First-principles data

Crystal & Space group & Theory & Volume [Å³/atom] \\
\hline
Y$_{3}$BiO$_{4}$Se$_{2}$ & Amm2 & DFT-PBEsol & 17 \\
MgIrCuAl & F$\bar{4}$3m & DFT-PBEsol & 14 \\